Simulation summary

According to DFT (PBEsol), perovskite BiAlO3 (stress-free, space group R3c, pseudocubic axes a ≤ b ≤ c) (remark: not checked against measurements) has a mean Al polar displacement ⟨u_a⟩ of 0.081 Å, a mean Al polar displacement along the b axis of 0.081 Å and an average c-axis polar displacement of aluminum atoms of 0.081 Å.